Calculated properties

Within r2SCAN, a (101)-oriented surface of AgZn2InS4 (I-42m) is found to have a surface energy per unit area of 0.52 J m-2.

Within r2SCAN, the (112) surface of Cs2SbBrCl5 (I41/amd) is found to have a surface energy per unit area of 0.08 J m-2.

A (10-13)-oriented surface of Cr2Mn3H5 (P-3m1) was studied in r2SCAN, where its surface energy per unit area equals 0.98 J m-2.

Within r2SCAN, the (001) surface of SmCoSi2 (Cmcm) (no spin) is found to have a surface energy per unit area of 1.55 J m-2.

A (211)-oriented surface of CsCl-type TiTc was studied in r2SCAN, where its surface energy per unit area equals 2.84 J m-2.

A (11-1)-oriented surface of Rb6As2TeSe3S4 (P21/m) was studied in r2SCAN, where its surface energy per unit area equals 0.20 J m-2.

The (010) surface of LuCuO3 (Pnma) was studied in r2SCAN+U, where its surface energy per unit area equals 1.21 J m-2.

A (10-12)-oriented surface of BiGaO3 (P31) was studied in r2SCAN (remark: may be polar), where its surface energy per unit area equals 1.08 J m-2.

A (110)-oriented surface of SiI4 (I-42m) was studied in r2SCAN, where its surface energy per unit area equals 0.03 J m-2.

Within r2SCAN, a (114)-oriented surface of Cs4(CN)I3 (Cm) is found to have a surface energy per unit area of 0.13 J m-2.

Within r2SCAN, the (111) surface of MgZn7Co16S32 (P-43m) (no spin) (remark: may be polar) is found to have a surface energy per unit area of 1.20 J m-2.

Within r2SCAN+rVV10, a (111)-oriented surface of MnBi (P4/nmm) (remark: perhaps lowered by a distortion) is found to have a surface energy per unit area of 0.27 J m-2.

Within r2SCAN, the (11-21) surface of ε-Fe2N (P-31m) is found to have a surface energy per unit area of 1.14 J m-2.

Within r2SCAN+rVV10, the (01-13) surface of Na2MgSc2Te5 (P3m1) is found to have a surface energy per unit area of 0.55 J m-2.

Within r2SCAN, a (100)-oriented surface of SrCu2S2 (I41/amd) is found to have a surface energy per unit area of 0.43 J m-2.

A (10-10)-oriented surface of K3TlAt4 (P63/mmc) was studied in r2SCAN+rVV10, where its surface energy per unit area equals 0.12 J m-2.

A (100)-oriented surface of ordered Sn0.125Ge0.875P2 (Pm) was studied in r2SCAN, where its surface energy per unit area equals 0.04 J m-2.

Within r2SCAN, the (100) surface of Y3AlH4 (P4/mmm) is found to have a surface energy per unit area of 1.33 J m-2.

Within r2SCAN, the (12-1) surface of Cu4Ti3O8 (P2/m) is found to have a surface energy per unit area of 0.38 J m-2.

Within r2SCAN, a (111)-oriented surface of La2MoO6 (Ccce) is found to have a surface energy per unit area of 0.70 J m-2.

Within r2SCAN, the (100) surface of RaBaCaIrO6 (F-43m) (remark: may be polar) is found to have a surface energy per unit area of 1.13 J m-2.

A (102)-oriented surface of Cs3Li2InSn3 (Pnma) was studied in r2SCAN (remark: may be polar), where its surface energy per unit area equals 0.23 J m-2.

Within r2SCAN, a (0001)-oriented surface of TiMnH (R3) is found to have a surface energy per unit area of 1.28 J m-2.

Within r2SCAN, a (21-31)-oriented surface of NbNiSi (P-62m) (spin-unpolarized) is found to have a surface energy per unit area of 2.43 J m-2.